Simulation summary

PET-OMat-S (machine-learned potential) predicts that ZrSi3CGe3 [Pmm2, No. 25] has a mean atomic volume of 20.1 A^3/atom. rSCAN predicts that SiC [Cm] has a density of states within about 0.2 eV of the Fermi energy of 0.146 states/eV per atom. DFT (PBEsol) predicts that YSc2InN4 [I-4m2] (+0.8% uniaxial strain along [110]) has a directionally averaged hole effective mass (harmonic mean) of 0.378 m₀, a strain-induced change in total energy of 0.709 meV/atom and a uniaxial stress (+ tensile, − compressive) of 2.438 GPa. MACE-MPA-0 (machine-learned potential) predicts that Mn2OTe [P3m1] (remark: doubtful: it relaxed to a cell whose proportions differ from the given one's by over 8%) has a bulk elastic modulus of 50 GPa. DFT (PBE) predicts that the platinum palladium silicide PtPdSi2 [Pmn2_1, No. 31] (-3% biaxial strain in the (001) plane) has a lattice parameter a of 3.472 Å, a lattice constant b of 5.451 Å, a unit-cell parameter c of 6.252 Å, a volumetric mass density of 10.04 g/cm^3, a mean nearest-neighbour (NN) spacing of 2.428 Å and a shortest Si–neighbor distance in the first coordination shell of 2.420 Å. DFT (PBEsol) predicts that Si2CO6 [C222, No. 21] (at 2.5 GPa) (remark: doubtful) has a directionally averaged hole effective mass (harmonic mean) of 2.304 m₀. DFT (PBEsol) predicts that anti-K2NiF4-type Ca4P2O has an isotropic shear modulus μ (Hill approximation) of 46.57 GPa, a VRH Young's modulus of 113.2 GPa, an elastic stiffness constant C11 of 148.2 GPa, an elastic stiffness constant C12 of 21.53 GPa and an elastic stiffness constant C13 of 31.96 GPa. r2SCAN meta-GGA gives a two-dimensional structure of zirconium diselenide an ionization potential of 6.01 eV. rVV10 gives the titanium platinum selenide TiPtSe4 [P2/m, No. 10] a ΔEf of -0.64 eV atom⁻¹. GFN1-xTB (tight binding) predicts that In7P4As3 [Cm] (+2.4% biaxial strain in the (001) plane) has a mean atomic volume of 27.9 A^3/atom. MACE-MPA-0 (machine-learned potential) gives NbCrMo [P3m1] (remark: without LO-TO splitting) a maximum zone-center phonon frequency (no LO-TO splitting) of 230 cm-1. r2SCAN meta-GGA gives In2TeS [Ima2, No. 46] (+6.75% shear strain between [100] and [010]) a strain-induced change in total energy of 3.741 meV/atom and a shear stress τ of 0.845 GPa.